PBEsol predicts that ordered In0.25Ga0.75P0.25As0.75(11-20) [R3m] (film thickness 8.1 Å) has a γ_surf of 0.61 J m-2.